First-principles data

At the GGA-PBEsol level, SnPbGe2 (space group P-4m2, tetragonal) (remark: doubtful) shows a DOS near E_F (about ±0.2 eV) of 0.138 states/eV per atom.